DFT results

## gaseous ReOCl, name: chlorooxorhenium
ωB97M-V//ωB97X-D3(BJ) results
energy of the optimised cation relative to the vertically ionised molecule: -0.04 eV
negative-ion energy change on relaxing from the neutral's geometry: -0.26 eV

## gas-phase reaction GaEt3 → GaEt2 + Et
a collision-limit estimate on ωB97M(2)//PBE0-D3(BJ) results
remark: not checked against measurements
log10 of an upper bound on the high-pressure rate constant in s⁻¹ at 200 °C: -13.0
log10 of an upper bound on the high-pressure rate constant in s⁻¹ at 300 °C: -7.2
log10 of an upper bound on the high-pressure rate constant in s⁻¹ at 400 °C: -3.2

## defective α-AlF₃(011̄2) surface with one AlF₃ added as an ad-unit, reaction Al* + F* + SiBr4(g) → AlBr* + SiFBr3(g) at the added Al atom (originally bonded to 5 F), cell area 1.92 nm²
r2SCAN+rVV10 results
remark: not checked against measurements
reaction energy for uptake of the ligand: -0.19 eV

## slab model of the tetragonal ZrO₂ (110) surface (P42/nmc, free-standing, 6 cation layers), indexed with a = 3.6 Å, b = 3.6 Å, c = 5.2 Å, coverage of 1 H₂O per 26 Å² on each surface
PBEsol on r2SCAN+rVV10 geometries results
remark: the same calculation in r2SCAN+rVV10 missed its lab check; it may have no barrier to the lower form; only metastable
surface formation energy (mean of both faces, relative to the crystal and free H2O at 0 K): 0.73 J m-2
ΔE_ads per H₂O vs. the bare slab (exothermic if negative): -1.808 eV

## CaAuIn in Pnma, r2SCAN-relaxed structure, b < a < c
DFT-PBEsol results
G/A (ballistic) across (001): 0.373 ×10¹⁵ S/m²
G/A (ballistic) across (100): 0.301 ×10¹⁵ S/m²
G/A (ballistic) across (010): 0.409 ×10¹⁵ S/m²
G/A (ballistic) across (110): 0.389 ×10¹⁵ S/m²
G/A (ballistic) across (101): 0.353 ×10¹⁵ S/m²
G/A (ballistic) across (011): 0.409 ×10¹⁵ S/m²

## clean Ag(111) surface after uptake of 3.5 I atoms/nm², cell area 0.86 nm²
r2SCAN+rVV10 results
Q_Bader (mean, before modification) of surface Ag that ends up bonded to 1 added I: -0.02 e
post-modification mean Bader charge of surface Ag bound to 1 added I: 0.08 e
⟨d(Ag–Ag)⟩ of the intact back bonds before modification for surface Ag bonded to 1 of the added I atoms: 2.881 Å
mean interatomic distance along intact Ag–Ag back bonds in the modified surface, for surface Ag binding 1 added I: 2.886 Å

## gas-phase dissociation Ir(Me-amd)⁺ → Ir⁺ + Me-amd, Me-amd: N,N'-dimethylacetamidinato
ωB97M-V//ωB97X-D3(BJ) results
remark: not checked against measurements; includes a large, rough spin-orbit shift; a ground state's spin is unsure
dissociation energy at 0 K: 5.78 eV

## Σ3 (112)[1-10] symmetric tilt grain boundary in diamond-cubic Si
DFT-r2SCAN results
remark: not checked against measurements; a lower structure may exist
W_sep: 2.94 J m-2

## cleavage of iodine from surface-bound SiBr₃I, with SiBr₃ and I both staying adsorbed, on tetragonal MoSi₂(112) terminated by silicon
harmonic transition-state theory on RPBE//rev-vdW-DF2 results
300 °C reverse rate constant per site at unit coverages, log10(k/s⁻¹): -4.6
log10 of the reaction probability per gas-surface collision at 300 °C: -10.4

## *AlH₂Cl → *AlH₂ + *Cl on the Al/Ir-terminated IrAl(110) facet
harmonic transition-state theory on optB88-vdW//rev-vdW-DF2 results
remark: the same calculation in rev-vdW-DF2 missed its lab check on barriers; a bond is so stretched that an adsorbate may be little more than its pieces
log10 k_fwd (s⁻¹) at 200 °C: 4.0
log10 k_fwd (s⁻¹) at 300 °C: 5.5
log10 k_fwd (s⁻¹) at 400 °C: 6.5
300 °C reverse rate constant per site at unit coverages, log10(k/s⁻¹): 12.2

## a-HfO₂ (6.7 OH/nm²), (cyclopentadienyl)tris(dimethylamido)hafnium adsorbed on a full inhibitor layer of butylphosphonic acid (bound by BuPO3H2 + OH* → PC4H10O3* + H2O; 3.3 per nm²), less one molecule per cell,, supercell area of 1.19 nm²
HSE06-D3(BJ)//r2SCAN+rVV10 results
remark: not checked against measurements; one patch of a glass that a learned potential made
molecular ΔE_ads (negative for binding): -1.31 eV

## bare W(110) slab, N atom (in C8H24N4Ta; bonded to 2 C and Ta) of reacted Ta(NMe2)5 (split into C8H24N4Ta (on W) and C2H6N (on W)), surface coverage 0.88 nm⁻²
RPBE ΔSCF on r2SCAN+rVV10 geometries results
remark: not checked against measurements; other products may be lower; the hole is probably overscreened in this small cell; a charge-transfer final state, so the main line may lie higher
N 1s binding energy shift relative to the average over inequivalent N atoms bonded to 2 C and Ta in gas-phase Ta(NMe2)5, with the work function of the adsorbate-free surface added: -0.04 eV